crystal & system & functional & remark & result \\
\hline
gaseous CoH(NH2)(CO)2(NO) & - & ωB97M-V//ωB97X-D3(BJ) & spin-contaminated; a species has a lower, rearranged form & lowest-energy spin multiplicity 1 \\
gaseous MoMe(CO)⁻ & anion of: carbonyl(methyl)molybdenum & ωB97M-V//ωB97X-D3(BJ) & a ground state's spin is unsure & multiplicity of the most stable spin state 5 \\
gaseous NiCp(allyl)⁺ & rearranged, cation of: (allyl)(cyclopentadienyl)nickel & ωB97M-V//ωB97X-D3(BJ) & - & multiplicity of the most stable spin state 2 \\
gaseous InMe(nPr)⁻ & anion of: methyl(propyl)indium & ωB97M-V//ωB97X-D3(BJ) & - & multiplicity of the most stable spin state 1 \\
gaseous Mo(PMe3)2⁺ & cation of: bis(trimethylphosphine)molybdenum & ωB97M-V//ωB97X-D3(BJ) & - & multiplicity of the most stable spin state 6 \\
gaseous RuCl4⁻ & anion of: ruthenium tetrachloride & ωB97M-V//ωB97X-D3(BJ) & - & multiplicity of the most stable spin state 4 \\
gaseous GeFI & name: fluoroiodogermylene & ωB97M-V//ωB97X-D3(BJ) & - & multiplicity of the most stable spin state 1 \\
gaseous Ir(acac)3 & acac: acetylacetonate & ωB97M-V//PBE0-D3(BJ) & - & multiplicity of the electronic ground state 1 \\
gaseous Ni(CH3O)Cp & - & ωB97M-V//ωB97X-D3(BJ) & - & lowest-energy spin multiplicity 3 \\
gaseous SF3⁺ & cation of: sulfur trifluoride & ωB97M-V//ωB97X-D3(BJ) & - & multiplicity of the most stable spin state 1 \\
gaseous Rh(CH3)Cl2 & - & ωB97M-V//ωB97X-D3(BJ) & - & lowest-energy spin multiplicity 3 \\
gaseous Cr(dmp)3 & dmp: 3-dimethylaminopropyl & ωB97M-V//PBE0-D3(BJ) & - & multiplicity (2S + 1) of the ground state 4 \\